Calculated properties

Task: estimate the r2SCAN result for an H atom (nearest O at 0.994 and 2.52 Å; its O has Ga at 1.86 Å (which has 5 O), In at 2.14 Å (5 O)) at interstitial H (charge 0; as a hydroxyl; nearest metals Ga at 2.1 Å, Ga at 2.4 Å, In at 2.7 Å, Ga at 2.7 Å and Ga at 3.3 Å) in amorphous indium-gallium oxide (1:5 In:Ga) (remark: a learned potential made the glass; this form is never the stable one in HSE06).
Answer: s-orbital spin population in the atom's PAW sphere -0.002 electrons

Q: What does HSE06 on r2SCAN geometries give for an H atom (neighbours Zn at 1.73 Å (which has 3 O), Ga at 1.85 Å (3 O); nearest O at 2.55 and 2.77 Å) at an O vacancy holding one H (charge 0; as H on metal; the missing O was bonded to 1 Ga and 3 Zn; nearest metals Ga at 1.8 Å, Zn at 1.9 Å, Zn at 2.4 Å, Zn at 2.7 Å and Ga at 2.9 Å) in amorphous In-Ga-Zn oxide (In:Ga:Zn = 1:3:6) (remark: a learned potential made the glass; it may ionize in a larger cell; this form is never the stable one in HSE06)?
A: The s-orbital spin population in the atom's PAW sphere is 0.021 electrons.

Task: estimate the HSE06 on r2SCAN geometries result for an In atom (neighbours O at 2.09, 2.13, 2.16, 2.18 and 2.21 Å; nearest metal Zn at 2.97 Å; 4.91 Å from the defect) at an O vacancy (charge +1; the missing O was bonded to 1 In and 4 Zn; nearest metals Zn at 2.0 Å, Zn at 2.0 Å, Zn at 2.0 Å, In at 2.5 Å and Zn at 2.7 Å) in amorphous In-Zn oxide (In:Zn = 1:5) (remark: a learned potential made the glass; it may ionize in a larger cell; this form is never the stable one in HSE06).
Answer: s-orbital spin population in the atom's PAW sphere 0.002 electrons, p spin population ρp inside the atom's PAW sphere 0.000 electrons and atomic d spin population ρd within the PAW radius 0.000 electrons

Q: What does HSE06 on r2SCAN geometries give for an In atom (neighbours O at 2.06, 2.11, 2.20, 2.20, 2.44 and 2.45 Å; nearest metal Zn at 2.98 Å; 2.29 Å from the defect) at an O vacancy (charge +1; the missing O was bonded to 1 In, 1 Ga and 2 Zn; nearest metals Ga at 1.8 Å, Zn at 2.1 Å, In at 2.3 Å, Zn at 2.7 Å and Ga at 3.5 Å) in amorphous InGaZnO4 (cooled at 270 K/ps) (remark: a learned potential made the glass; it may ionize in a larger cell; this form is never the stable one in HSE06)?
A: The s-orbital spin population in the atom's PAW sphere is 0.005 electrons, the p spin population ρp inside the atom's PAW sphere is 0.005 electrons and the atomic d spin population ρd within the PAW radius is 0.001 electrons.

Q: What does LAK on r2SCAN geometries give for an In atom (neighbours O at 2.08, 2.08, 2.10, 2.14 and 2.22 Å; nearest metal Zn at 2.97 Å; 3.18 Å from the defect) at interstitial H (charge 0; as H on metal; nearest metals Zn at 1.7 Å, In at 2.4 Å, Zn at 3.0 Å, In at 3.2 Å and Zn at 3.2 Å) in amorphous In-Ga-Zn-O (In:Ga:Zn = 4:2:3) (remark: a learned potential made the glass; the structure isn't a minimum in HSE06; this form is never the stable one in HSE06)?
A: The s-orbital spin population in the atom's PAW sphere is -0.001 electrons, the p spin population ρp inside the atom's PAW sphere is -0.002 electrons and the atomic d spin population ρd within the PAW radius is 0.000 electrons.

Task: estimate the LAK on r2SCAN geometries result for an H atom (neighbours Zn at 1.77 Å (which has 4 O); nearest O at 2.46 and 2.54 Å) with the most spin in its sphere at interstitial H (charge 0; as H on metal; nearest metals Zn at 1.8 Å, Ga at 2.4 Å, Ga at 2.6 Å, Ga at 3.1 Å and Ga at 3.3 Å) in amorphous In-Ga-Zn-O (In:Ga:Zn = 1:3:2) (remark: a learned potential made the glass; this form is never the stable one in HSE06).
Answer: s-orbital spin population in the atom's PAW sphere 0.284 electrons

Q: What does HSE06 on r2SCAN geometries give for an O atom (neighbours Zn at 1.92 Å (which has 4 O), In at 2.20 Å (6 O), In at 2.24 Å (6 O), In at 2.24 Å (6 O); 2.43 Å from the defect) at interstitial H (charge 0; as H on metal; nearest metals Zn at 1.8 Å, Zn at 1.8 Å, In at 3.6 Å, In at 3.6 Å and Zn at 3.6 Å) in amorphous In-Zn oxide (In:Zn = 1:1) (remark: a learned potential made the glass; this form is never the stable one in HSE06)?
A: The s-orbital spin population in the atom's PAW sphere is 0.005 electrons and the p spin population ρp inside the atom's PAW sphere is 0.092 electrons.

Task: estimate the r2SCAN result for an In atom (neighbours O at 2.07, 2.08, 2.13 and 2.23 Å; nearest metal In at 2.86 Å; 4.76 Å from the defect) at an O vacancy (charge +1; the missing O was bonded to 2 In and 2 Zn; nearest metals Zn at 2.1 Å, Zn at 2.2 Å, In at 2.3 Å, In at 2.6 Å and Zn at 3.3 Å) in amorphous indium-zinc oxide (1:2 In:Zn) (remark: a learned potential made the glass; it may ionize in a larger cell; this form is never the stable one in HSE06).
Answer: s-orbital spin population in the atom's PAW sphere 0.053 electrons, p spin population ρp inside the atom's PAW sphere 0.044 electrons and atomic d spin population ρd within the PAW radius 0.012 electrons